First-principles data

HSE06 on r2SCAN geometries predicts that the 18 Zn atoms in amorphous In-Ga-Zn oxide (In:Ga:Zn = 1:2:1) (defect-free, quenched sample 5) (remark: such values missed their lab check; a learned potential made the glass) has an all-site mean magnitude of C_Q (eQV_zz/h) for ⁶⁷Zn of 18.4 MHz, an average absolute nuclear quadrupole coupling constant (C_Q) of ⁶⁷Zn for the 13 sites with 4-fold oxygen coordination of 19.3 MHz and an average absolute nuclear quadrupole coupling constant (C_Q) of ⁶⁷Zn for the 5 sites with 5-fold oxygen coordination of 15.8 MHz. HSE06 on r2SCAN geometries gives amorphous InGaZnO4 quenched at 3 K/ps (undefected) (remark: such values missed their lab check; a learned potential made the glass) a highest average absolute ⁶⁷Zn quadrupole coupling constant C_Q of 8 quenched models of 24.7 MHz, a 1σ spread of the average magnitude of the ⁶⁷Zn nuclear quadrupole coupling constant (C_Q) over 8 quenched structures of 1.1 MHz, an average magnitude of the ⁷¹Ga quadrupole coupling constant C_Q, mean of 8 quenched samples of 16.5 MHz, a mean size of the quadrupole coupling C_Q of ⁷¹Ga, lowest of 8 quenched samples of 15.2 MHz, a mean size of the quadrupole coupling C_Q of ⁷¹Ga, highest of 8 quenched samples of 18.2 MHz and a 1σ variation of the mean ⁷¹Ga C_Q magnitude across 8 quenched samples of 1.0 MHz. DFT (r2SCAN) gives the 48 Zn atoms in amorphous Ga-Zn oxide (Ga:Zn = 1:2) (defect-free, quenched sample 3) (remark: such values missed their lab check; a learned potential made the glass) an all-site mean magnitude of C_Q (eQV_zz/h) for ⁶⁷Zn of 21.6 MHz, an average absolute nuclear quadrupole coupling constant (C_Q) of ⁶⁷Zn for the 38 sites with 4-fold oxygen coordination of 22.2 MHz and an average absolute nuclear quadrupole coupling constant (C_Q) of ⁶⁷Zn for the 10 sites with 5-fold oxygen coordination of 19.4 MHz. HSE06 on r2SCAN geometries gives the 12 Zn atoms in a-In–Ga–Zn–O with cation ratio In:Ga:Zn = 3:2:1 (defect-free quenched configuration #4) (remark: such values missed their lab check; a learned potential made the glass) an all-site mean magnitude of C_Q (eQV_zz/h) for ⁶⁷Zn of 21.0 MHz, an average absolute nuclear quadrupole coupling constant (C_Q) of ⁶⁷Zn for the 7 sites with 4-fold oxygen coordination of 25.2 MHz and an average absolute nuclear quadrupole coupling constant (C_Q) of ⁶⁷Zn for the 5 sites with 5-fold oxygen coordination of 15.1 MHz.